| formula | symmetry | system | method | calculated energy band gap [eV] |
|---|---|---|---|---|
| ScAg₈ | I4/mmm, no. 139 | - | TASK | 0.00 |
| Rh2Pd | P-3m1 | (0001) surface, 19.8 Å film | r2SCAN+SOC | 0.00 |